Simulation summary

CsAsF6 (space group R-3) by r2SCAN+rVV10 => mean electron effective mass 0.85 m_e
Sr3CrN3 (space group P63/m), +2% uniaxial strain along [1-100] by GGA-PBE => density of states within about 0.4 eV of the Fermi level 0.262 states/eV per atom, energy relative to the unstrained cell 1.191 meV/atom, uniaxial stress, positive in tension 0.981 GPa
Li2InSb (space group P4/mmm), +0.8% biaxial strain in the (001) plane by SCAN => density of states within about 0.2 eV of the Fermi level 0.275 states/eV per atom, mean Fermi velocity 10.84 10⁵ m/s
ZrMoN2 (space group R-3m), +4.5% uniaxial strain along [1-100] by LDA => density of states within about 0.2 eV of the Fermi level 0.627 states/eV per atom, mean Fermi velocity 3.724 10⁵ m/s
InGaAl2N4 (space group P-42m), +2.25% shear strain between [110] and [001] by PET-OMat-S+D3(BJ) (machine-learned potential) => energy relative to the unstrained cell 2.552 meV/atom, shear stress 3.016 GPa
AlAsS2Se2 (space group P-4), +2% uniaxial strain along [110], other dimensions held by LDA => calculated band gap 1.12 eV
CsCl-type LiAg (space group Pm-3m) by GGA-PBE => elastic constant C44 30.45 GPa, Poisson's ratio (Hill average) 0.356
Pb3HfZr2O9 (space group P3m1), +1.5% biaxial strain in the (0001) plane by GGA-PBEsol => hole mass (harmonic mean over directions) 0.857 m_e, energy relative to the unstrained cell 5.063 meV/atom, mean in-plane stress, positive in tension 3.952 GPa
ordered Mg0.6Zn0.4O (space group I4/mmm) by GGA-PBEsol => lattice constant a 3.000 Å, lattice constant c 21.16 Å, density 4.947 g/cm³, mean distance to the nearest neighbour 2.110 Å
LiCdAuSn (space group F-43m) by GGA-PBEsol => density of states within about 0.2 eV of the Fermi level 0.253 states/eV per atom, mean Fermi velocity 10.15 10⁵ m/s, shear modulus (Hill average) 10.88 GPa, Young's modulus (Hill average) 31.10 GPa, elastic constant C11 75.14 GPa, elastic constant C12 72.65 GPa
GeSi5 (space group I-4m2), -1.5% biaxial strain in the (001) plane by GFN1-xTB (tight binding) => energy relative to the unstrained cell 4.155 meV/atom, mean in-plane stress, positive in tension -2.014 GPa
Pt3Cd3Sn2 (space group Pmm2), +3% biaxial strain in the (001) plane by GGA-PBEsol (remark: doubtful) => density of states within about 0.2 eV of the Fermi level 0.371 states/eV per atom
Ti3Pt2NiGe3 (space group I-4m2), +3.6% biaxial strain in the (001) plane, other dimensions held by GGA-PBE => calculated smallest direct gap 0.719 eV
Ti2TaMoSi4 (space group Pmm2) by AM05 => density of states within about 0.2 eV of the Fermi level 0.438 states/eV per atom
1T-PtTe2 by optB88-vdW => bulk modulus 48 GPa
Ba2ZrPbO6 (space group P4/mmm) by SevenNet-l3i5 (machine-learned potential) => shear modulus (Hill average) 73.28 GPa, Young's modulus (Hill average) 184.2 GPa, elastic constant C11 241.8 GPa, elastic constant C12 69.80 GPa, elastic constant C13 69.66 GPa, elastic constant C33 234.2 GPa